[SevenNet-l3i5 (machine-learned potential)] ordered Sc₀.₂₅In₀.₃₇₅Ga₀.₃₇₅N in Cm, neutral V_In (site 2 of 3), supercell size: 32 atoms, reference: pure elements: E_f = 5.30 eV
[GGA-PBEsol] Sn₂CuNi₈Sb in Cm: N(E) within ~0.4 eV of EF = 0.795 states/eV per atom
[OFR2] GaRuMnTa in F4̄3m: magnetization M = 0.23 μB/atom
[HSE] ordered Mg₀.₅Zn₀.₅LaSn in Immm: vt (polycrystal) = 2.455 km s⁻¹, Debye temperature from elastic wave velocities = 267.9 K
[r²SCAN] WMo2Ru3 in P-6m2: volume per atom = 14.6 Å3/atom
[r2SCAN+SOC] Ru₅NbTi₄ in P4/mmm: N(E) within ~0.2 eV of EF = 0.372 states/eV per atom
[r²SCAN] CsNaCd2Sb2 in C2/m: volume per atom = 32.8 Å3/atom
[r²SCAN] CdZn3Te4 in Pmm2, neutral Zn vacancy (site 1 of 2), 32-atom cell, from the pure elements (remark: doubtful): E_f = 2.44 eV
[r2SCAN+D3(BJ)] O1-NiO₂ in P3̄m1, B_O, substitution level 1/18: reflectance (589 nm) = 38.18 %, refractive index at 589 nm = 3.495, imaginary part of the refractive index at 589 nm = 1.551, refractive index at 193 nm = 1.067, imaginary part of the refractive index at 193 nm = 1.327
[HSE] Cs2PbCrCl6 in I4/m, Sb substituting for Pb, 1 in 4: near-EF spin polarization = 89.46 %, net spin magnetic moment per cell = 17 μB, largest local magnetic moment (spin contribution) = 3.736 μB
[GGA-PBEsol] Ni₂CoCr in P4/mmm (remark: doubtful): N(E) within ~0.4 eV of EF = 1.230 states/eV per atom, near-EF spin polarization = 61.64 %, Hill shear modulus = 131.4 GPa, polycrystalline Young's modulus (Hill) = 330.9 GPa, single-crystal elastic constant C11 = 337.8 GPa, single-crystal elastic constant C12 = 156.8 GPa
[r²SCAN] Co2PdNi in P-6m2, (11-20) surface, 7.7 Å film: surface energy = 1.87 J/m^2